Simulation summary

Aurivillius-phase SBT (space group Cmc2₁, orthorhombic), substitutional Ru on the Bi site / HSE06 / Ru–O nearest-neighbour bond length for charge +5: 1.65 Å / off-center distance of the Ru dopant, charge state +5: 0.64 Å / Ru–O nearest-neighbour bond length for charge +4: 1.64 Å / off-center distance of the Ru dopant, charge state +4: 0.61 Å / Ru–O nearest-neighbour bond length for charge +3: 1.62 Å / off-center distance of the Ru dopant, charge state +3: 0.59 Å